First-principles data

Calculations on interstitial O in HfZrO4 in Pc (polar orthorhombic phase, Hf and Zr in alternate (001) planes, charge -1, spin 1/2, about C1 symmetry, nucleus: Hf with 7 O at 2.06 to 2.22 Å, 2.07 Å from the atom with the most spin) with DFT-HSE06 (remark: this charge is never the stable one) yield a net spin on the atom (in its Voronoi cell) of -0.009 electrons, a net p spin on the atom (in its PAW sphere) of -0.001 electrons and a net d spin on the atom (in its PAW sphere) of -0.009 electrons.
Calculations on a vacancy–B defect pair (V_Si–B_Ge) in zincblende Si₀.₅Ge₀.₅ in F4̄3m (an ordered alloy, charge -1, spin 1, about C3v symmetry, nucleus: Ge with 3 Si at 2.42 Å, with the most spin, mean of 3 alike) with DD-PBE0 on HSE06 geometries (remark: the ground state is unsure) yield a net spin on the atom (in its Voronoi cell) of 0.286 electrons.
With r2SCAN on HSE06 geometries, we obtain for F substituting for C in 3C-silicon carbide in F4̄3m (3C polytype, charge +2, spin 1/2, about C3v symmetry, nucleus: F with 1 Si at 1.82 Å, part of the defect, 2.35 Å from the atom with the most spin) (remark: probably depends on the cell's size) a net spin on the atom (in its Voronoi cell) of 0.046 electrons.
With r2SCAN on HSE06 geometries, we obtain for a substitutional Cd impurity in diamond cubic silicon in Fd3̄m (charge -1, spin 1/2, about Cs symmetry, nucleus: Si with 4 Si at 2.36 Å, 3.72 Å from the atom with the most spin, mean of 2 alike) (remark: sensitive to the k-mesh) a net spin on the atom (in its Voronoi cell) of 0.035 electrons.
With r2SCAN on HSE06 geometries, we obtain for a H–vacancy defect pair (Hᵢ–V_Ga) in alpha-gallium nitride (charge -1, spin 1/2, about C1 symmetry, nucleus: Ga with 4 N at 1.92 to 1.95 Å, 1.94 Å from the atom with the most spin) a net spin on the atom (in its Voronoi cell) of -0.004 electrons.
With DFT-HSE06, we obtain for a vacancy of Ga in zinc-blende GaP in F-43m (charge -1, spin 1, about C3v symmetry, nucleus: Ga with 4 P at 2.33 to 2.39 Å, 4.44 Å from the atom with the most spin, mean of 3 alike) a net spin on the atom (in its Voronoi cell) of 0.004 electrons, a net p spin on the atom (in its PAW sphere) of 0.004 electrons and a net d spin on the atom (in its PAW sphere) of 0.001 electrons.
Calculations on interstitial C in β-Si3N4 in P63/m (charge +1, spin 1/2, about C1 symmetry, nucleus: Si with 4 N at 1.71 to 1.91 Å, 2.76 Å from the atom with the most spin) with DFT-HSE06 yield a net spin on the atom (in its Voronoi cell) of 0.022 electrons, a net s spin on the atom (in its PAW sphere) of 0.006 electrons, a net p spin on the atom (in its PAW sphere) of 0.010 electrons and a net d spin on the atom (in its PAW sphere) of 0.002 electrons.
Calculations on Al on Sn's site in rutile SnO2 in P42/mnm (charge +1, spin 1, about C1 symmetry, nucleus: Sn with 6 O at 2.06 to 2.09 Å, 3.68 Å from the atom with the most spin) with DFT-HSE06 yield a net spin on the atom (in its Voronoi cell) of -0.001 electrons, a net s spin on the atom (in its PAW sphere) of -0.001 electrons and a net p spin on the atom (in its PAW sphere) of -0.001 electrons.
Calculations on a H–B defect pair (Hᵢ–B_Si) in alpha-quartz silica (charge -1, spin 1/2, about C1 symmetry, nucleus: Si with 4 O at 1.58 to 1.63 Å, 2.37 Å from the atom with the most spin) with r2SCAN on HSE06 geometries (remark: this charge is never the stable one) yield a net spin on the atom (in its Voronoi cell) of -0.001 electrons.
Calculations on F substituting for O in bixbyite yttria (charge 0, spin 1/2, about C1 symmetry, nucleus: Y with 6 O at 2.24 to 2.37 Å, 3.72 Å from the atom with the most spin) with r2SCAN on HSE06 geometries (remark: this charge is never the stable one) yield a net spin on the atom (in its Voronoi cell) of 0.121 electrons.
Calculations on a H–N defect pair (Hᵢ–N_O) in zircon-type hafnium silicate (charge -1, spin 1/2, about C1 symmetry, nucleus: O with 1 Si at 1.61 Å and 2 Hf at 2.18 Å, 2.18 Å from the atom with the most spin) with r2SCAN on HSE06 geometries (remark: this charge is never the stable one) yield a net spin on the atom (in its Voronoi cell) of 0.032 electrons.
Calculations on Os substituting for Ga in IGZO in P2/m (Ga and Zn ordered in rows, charge +2, spin 1/2, about Cs symmetry, nucleus: In with 6 O at 2.13 to 2.26 Å, 3.68 Å from the atom with the most spin, mean of 2 alike) with r2SCAN on HSE06 geometries yield a net spin on the atom (in its Voronoi cell) of 0.003 electrons.
Calculations on a H–H defect pair (Hᵢ–Hᵢ) in ferroelectric orthorhombic hafnia (charge +1, spin 1/2, about C1 symmetry, nucleus: Hf with 7 O at 2.05 to 2.22 Å, 4.63 Å from the atom with the most spin) with PBEsol on HSE06 geometries (remark: this charge is never the stable one; the electron may be partly the host's own) yield a net spin on the atom (in its Voronoi cell) of 0.016 electrons.
Calculations on a phosphorus–indium divacancy (V_P–V_In) in zincblende indium phosphide in F4̄3m (charge +1, spin 1/2, about Cs symmetry, nucleus: In with 4 P at 2.52 to 2.62 Å, 6.36 Å from the atom with the most spin, mean of 2 alike) with r2SCAN on HSE06 geometries yield a net spin on the atom (in its Voronoi cell) of 0.009 electrons.
Calculations on an interstitial Cu atom in alpha-aluminum oxide (charge +2, spin 1/2, about Ci symmetry, nucleus: Cu with 6 O at 1.93 to 2.06 Å and 2 Al at 2.25 Å, part of the defect and with the most spin) with PBEsol on HSE06 geometries yield a net spin on the atom (in its Voronoi cell) of 0.569 electrons.
With r2SCAN on HSE06 geometries, we obtain for a vacancy–C defect pair (V_O–C_O) in monoclinic zirconium dioxide (charge -1, spin 1/2, on the O site with 4 Zr at a mean 2.21 Å and the O site with 3 Zr at a mean 2.09 Å, about C1 symmetry, nucleus: Zr with 7 O at 2.06 to 2.28 Å, 3.39 Å from the atom with the most spin) a net spin on the atom (in its Voronoi cell) of 0.007 electrons.
Calculations on a vacancy of Ge next to interstitial O in diamond-cubic Ge in Fd-3m (at the measured lattice, charge -1, spin 1/2, about Cs symmetry, nucleus: Ge with 4 Ge at 2.46 to 2.55 Å, 5.55 Å from the atom with the most spin) with PBEsol on HSE06 geometries (remark: probably depends on the cell's size; sensitive to the k-mesh) yield a net spin on the atom (in its Voronoi cell) of 0.045 electrons.
Calculations on Al on Ti's site next to a vacancy of O in rutile TiO2 in P42/mnm (charge 0, spin 1/2, about C1 symmetry, nucleus: Ti with 6 O at 1.99 to 2.08 Å, with the most spin) with PBEsol on HSE06 geometries yield a net spin on the atom (in its Voronoi cell) of 0.405 electrons.